First-principles data

| formula | symmetry | system | functional | result |
|---|---|---|---|---|
| TaNb$_{3}$C$_{3}$ | R3m | - | DFT-PBEsol | cell volume per atom 12.2 Å^3/atom |
| YHfB$_{4}$ | P6/mmm | periodic 1/1 multilayer | DFT-HSE06 | ΔE$_{f}$ -0.87 eV/atom |
| Na$_{4}$Sn$_{2}$Se$_{3}$STe$_{2}$ | P1 | - | DFT-HSE06 | calculated band gap E$_{g}$ 2.49 eV |
| CaPtAs$_{2}$O$_{8}$ | C2/m | - | DFT-r2SCAN | maximum first-shell bond length around oxygen 1.732 Å |